First-principles data

Compound & Space group & System & Method & Remark & Result \\
\hline
orthorhombic ordered In₀.₅Al₀.₅S & Pnma & neutral aluminum antisite on the indium site, 32-atom cell & B3LYP & - & theoretical largest eigenvalue gap in the neighborhood of the Fermi level 1.849 eV; theoretical occupied-unoccupied gap 1.849 eV \\
Mo2S3Te & C2/m & - & HSE12s & - & theoretical Eg (direct) 1.711 eV; orientationally averaged effective hole mass (harmonic average) 0.973 mₑ \\
Hf3Fe8Ga & Cm & neutral Fe-on-Hf antisite (next to 12 Fe, 3 Ga and 1 Hf), 36-atom cell, from the pure elements & PBEsol & - & formation energy 2.0 eV \\
rhombohedral perovskite BiAlO₃ & - & platinum atom occupying a bismuth lattice site, 1 in 8 & PBEsol & - & net spin magnetic moment per cell 1 μ_B; highest spin moment of any atom 0.453 μ_B \\
La3Co2Sn7 & P2/m & Ni substituting for Co, 1 in 4 & optPBE-vdW & - & density of states within about 0.4 eV of the Fermi energy 0.650 states/eV per atom \\
triclinic Na₂Te₂AsPO₁₀ & P1 & - & r2SCAN & doubtful & orientationally averaged effective hole mass (harmonic average) 1.194 mₑ \\
trigonal Hf₂TaC₂N & P3m1 & - & PBEsol & - & lowest ω_opt(Γ) (< 0 if imaginary) 94.27 cm^-1 \\
tetragonal Zr₂Ge & I4/mcm & (1 0 1)-oriented surface, 4.2 Å film & PBEsol & - & theoretical band gap 0.0 eV \\
rhombohedral Mg₂Au₄AgAl & R3̄m & (112̄0)-oriented surface, 11.4 Å film & HSE06 & - & density of states within about 0.2 eV of the Fermi energy 0.263 states/eV per atom \\
rhombohedral TiCr₃CuTe₈ & R3m & - & SevenNet-l3i5 (machine-learned potential) & - & V/N 26 A^3/atom \\
orthorhombic Sc₃FeAg₂ & Cmmm & - & HSE06 & - & E_form 0.0 eV atom⁻¹ \\
cubic LiSr₄B₃N₆ & Im3̄m & neutral vacancy on the nitrogen sublattice, 28-atom cell & r2SCAN & - & net spin magnetic moment per cell 1 μ_B; highest spin moment of any atom 0.086 μ_B \\